Simulation summary

ZnO, Vac_Zn–Li_Zn center, charge -1, spin 1, about C1 symmetry, nucleus: Zn with 4 O at 1.94 to 2.00 Å, 5.33 Å from the atom with the most spin by DFT-HSE06 (remark: the isotropic part lacks core polarization) → principal ⁶⁷Zn hyperfine value (smallest in size) -7.92 MHz, principal ⁶⁷Zn hyperfine value (middle in size) -8.58 MHz, principal ⁶⁷Zn hyperfine value (largest in size) -10.7 MHz